DFT results

When cubic lithium aluminum molybdenum oxide (LiAlMo<sub>4</sub>O<sub>8</sub>) in F-43m is calculated with derived from the RPA on the spins' coupling (on r2SCAN+U's orbitals), the ΔE<sub>RPA</sub> = E(FM) − E(lowest antiparallel order) is 467 meV per magnetic atom.
When monoclinic copper titanium oxide (CuTi<sub>2</sub>O<sub>5</sub>) in C2/c is calculated with derived from the RPA on the spins' coupling (on r2SCAN+U's orbitals), the ΔE<sub>RPA</sub> = E(FM) − E(lowest antiparallel order) is 10 meV per magnetic atom.
When trigonal H<sub>2</sub>Ni<sub>4</sub>O<sub>5</sub> in P-3m1 is calculated with derived from the RPA on the spins' coupling (on r2SCAN+U's orbitals), the ΔE<sub>RPA</sub> = E(FM) − E(lowest antiparallel order) is 82 meV per magnetic atom.
When kamiokite (Fe<sub>2</sub>Mo<sub>3</sub>O<sub>8</sub>) is calculated with derived from the RPA on the spins' coupling (on r2SCAN+U's orbitals), the ΔE<sub>RPA</sub> = E(FM) − E(lowest antiparallel order) is 8 meV per magnetic atom.
When monoclinic BrFeHO in C2/m is calculated with derived from the RPA on the spins' coupling (on r2SCAN+U's orbitals), the ΔE<sub>RPA</sub> = E(FM) − E(lowest antiparallel order) is 4 meV per magnetic atom.
We ran derived from the RPA on the spins' coupling (on r2SCAN+U's orbitals) on tetragonal AsMn<sub>2</sub>RbTe in I4mm and found that its ΔE<sub>RPA</sub> = E(FM) − E(lowest antiparallel order) is 287 meV per magnetic atom.
When cubic cesium nickel oxide (CsNiO<sub>2</sub>) in Fd-3m is calculated with derived from the RPA on the spins' coupling (on r2SCAN+U's orbitals), the ΔE<sub>RPA</sub> = E(FM) − E(lowest antiparallel order) is 457 meV per magnetic atom.
We ran derived from the RPA on the spins' coupling (on r2SCAN+U's orbitals) on tetragonal H<sub>4</sub>MnN<sub>2</sub> in I-42d and found that its ΔE<sub>RPA</sub> = E(FM) − E(lowest antiparallel order) is 81 meV per magnetic atom.